Simulation summary

Crystal; Case; Functional; Remark; Log10 of the permeability in mol/(m s Pa) (that cell's, dilute gas, 25 °C); Log10 of the permeability in mol/(m s Pa) (that cell's, dilute gas, 200 °C); Log10 of the permeability in mol/(m s Pa) (that cell's, dilute gas, 400 °C); Log10 of the permeability in mol/(m s Pa) (that cell's, dilute gas, 900 °C)
amorphous SiO2 of ordinary density, built by bond switching; one Ar atom, at one cell's bottleneck, in a ring of 7 Si and 7 O atoms, centred 2.33 Å from the nearest atom of the undisturbed glass, closest contact Ar to O 2.62 Å; transition-state theory on r2SCAN+rVV10; "this method missed its lab check on average over such films; the glass is a bond-switching model; uncertain by an order of magnitude or more; this model of silica is too open, and so too permeable"; -30.3; -24.4; -21.3; -18.3